Simulation summary

a-In–Ga–Zn–O with cation ratio In:Ga:Zn = 10:1:1, hydroxyl's H at interstitial H (charge -1; with two electrons trapped on metals) / DFT-r2SCAN (remark: such values missed their lab check, which had only other elements; a learned potential made the glass; most sites may ionize in a larger cell; some sites aren't minima in HSE06; most sites include a lasting rearrangement of the glass; most sites are probably less stable than at charge +1) / unsigned quadrupolar coupling C_Q of the ²H nucleus, average of the 8 sites where its oxygen atom has bonds to 2 In and 1 Zn 0.248 MHz / mean absolute value of C_Q(H-2) over the 10 sites where its O neighbour is bonded to 3 In 0.251 MHz
a-In–Ga–Zn–O with cation ratio In:Ga:Zn = 5:1:3, H on metal at an O vacancy holding one H (charge +1) / LAK on r2SCAN geometries (remark: such values missed their lab check, which had only other elements; a learned potential made the glass; some sites aren't minima in HSE06; some sites include a lasting rearrangement of the glass) / magnitude of the ²H NQCC C_Q, 18-site average 0.056 MHz / ²H quadrupole coupling e²qQ/h (C_Q), smallest magnitude among 18 sites 0.034 MHz / magnitude of the ²H NQCC C_Q, highest of 18 sites 0.072 MHz / SD (1σ) of abs(C_Q) for ²H over 18 sites 0.010 MHz / average absolute quadrupolar coupling constant C_Q of H-2, 3 sites bonded to 1 Ga and 1 Zn 0.064 MHz / mean magnitude of the nuclear quadrupole coupling constant C_Q of ²H over the 5 sites bonded to 2 In 0.061 MHz
amorphous InGaZnO4, H on metal at an O vacancy holding one H (charge -1; with two electrons trapped on metals) / LAK on r2SCAN geometries (remark: such values missed their lab check, which had only other elements; a learned potential made the glass; most sites may ionize in a larger cell; some sites aren't minima in HSE06; some sites include a lasting rearrangement of the glass; most sites are probably less stable than at charge +1) / mean magnitude of the nuclear quadrupole coupling constant C_Q of ²H over the 9 sites bonded to 2 In 0.066 MHz / average absolute quadrupolar coupling constant C_Q of H-2, 7 sites bonded to 1 In and 1 Ga 0.076 MHz / average absolute quadrupolar coupling constant C_Q of H-2, 13 sites bonded to 1 In and 1 Zn 0.059 MHz / mean magnitude of the nuclear quadrupole coupling constant C_Q of ²H over the 7 sites bonded to 2 Zn 0.070 MHz
amorphous In-Ga-Zn oxide (In:Ga:Zn = 1:4:1), H on metal at interstitial H (charge -1) / DFT-r2SCAN (remark: such values missed their lab check, which had only other elements; a learned potential made the glass; some sites include a lasting rearrangement of the glass; most sites probably have a lower form) / magnitude of the ²H NQCC C_Q, 32-site average 0.067 MHz / ²H quadrupole coupling e²qQ/h (C_Q), smallest magnitude among 32 sites 0.030 MHz / magnitude of the ²H NQCC C_Q, highest of 32 sites 0.116 MHz / SD (1σ) of abs(C_Q) for ²H over 32 sites 0.021 MHz / mean magnitude of the nuclear quadrupole coupling constant C_Q of ²H over the 6 sites bonded to 1 Ga 0.075 MHz / mean magnitude of the nuclear quadrupole coupling constant C_Q of ²H over the 7 sites bonded to 2 Ga 0.089 MHz
a-In–Ga–Zn–O with cation ratio In:Ga:Zn = 1:1:4, H on metal at interstitial H (charge -1) / LAK on r2SCAN geometries (remark: such values missed their lab check, which had only other elements; a learned potential made the glass; some sites include a lasting rearrangement of the glass; most sites probably have a lower form) / magnitude of the ²H NQCC C_Q, 24-site average 0.059 MHz / ²H quadrupole coupling e²qQ/h (C_Q), smallest magnitude among 24 sites 0.031 MHz / magnitude of the ²H NQCC C_Q, highest of 24 sites 0.087 MHz / SD (1σ) of abs(C_Q) for ²H over 24 sites 0.016 MHz / average absolute quadrupolar coupling constant C_Q of H-2, 4 sites bonded to 1 In and 1 Zn 0.060 MHz / mean magnitude of the nuclear quadrupole coupling constant C_Q of ²H over the 9 sites bonded to 2 Zn 0.057 MHz
In-Ga-O in the amorphous phase (In:Ga at. ratio 1:5), H on metal at an O vacancy holding one H (charge +1) / LAK on r2SCAN geometries (remark: such values missed their lab check, which had only other elements; a learned potential made the glass; some sites aren't minima in HSE06; some sites include a lasting rearrangement of the glass) / average absolute quadrupolar coupling constant C_Q of H-2, 6 sites bonded to 1 In and 1 Ga 0.074 MHz
a-In–Ga–Zn–O with cation ratio In:Ga:Zn = 2:1:1, H on metal at an O vacancy holding one H (charge -1; with two electrons trapped on metals) / HSE06 on r2SCAN geometries (remark: such values missed their lab check, which had only other elements; a learned potential made the glass; most sites may ionize in a larger cell; some sites aren't minima in HSE06; some sites include a lasting rearrangement of the glass; most sites are probably less stable than at charge +1) / average absolute quadrupolar coupling constant C_Q of H-2, 5 sites bonded to 1 In and 1 Ga 0.069 MHz / average absolute quadrupolar coupling constant C_Q of H-2, 7 sites bonded to 1 In and 1 Zn 0.061 MHz / average absolute quadrupolar coupling constant C_Q of H-2, 3 sites bonded to 1 In and 2 Zn 0.042 MHz
a-In–Ga–Zn–O with cation ratio In:Ga:Zn = 2:1:2, hydroxyl's H at interstitial H (charge +1) / LAK on r2SCAN geometries (remark: such values missed their lab check, which had only other elements; a learned potential made the glass; some sites aren't minima in HSE06; some sites include a lasting rearrangement of the glass) / unsigned quadrupolar coupling C_Q of the ²H nucleus, average of the 6 sites where its oxygen atom has bonds to 2 In and 1 Zn 0.210 MHz / unsigned quadrupolar coupling C_Q of the ²H nucleus, average of the 4 sites where its oxygen atom has bonds to 1 In and 1 Zn 0.228 MHz / unsigned quadrupolar coupling C_Q of the ²H nucleus, average of the 4 sites where its oxygen atom has bonds to 1 In and 2 Zn 0.266 MHz
amorphous In-Zn oxide (In:Zn = 1:2), H on metal at interstitial H (charge -1) / DFT-r2SCAN (remark: such values missed their lab check, which had only other elements; a learned potential made the glass; some sites may ionize in a larger cell; some sites aren't minima in HSE06; some sites include a lasting rearrangement of the glass; most sites probably have a lower form) / magnitude of the ²H NQCC C_Q, 28-site average 0.053 MHz / ²H quadrupole coupling e²qQ/h (C_Q), smallest magnitude among 28 sites 0.028 MHz / magnitude of the ²H NQCC C_Q, highest of 28 sites 0.099 MHz / SD (1σ) of abs(C_Q) for ²H over 28 sites 0.018 MHz / average absolute quadrupolar coupling constant C_Q of H-2, 3 sites bonded to 2 In and 1 Zn 0.035 MHz / average absolute quadrupolar coupling constant C_Q of H-2, 10 sites bonded to 1 In and 1 Zn 0.063 MHz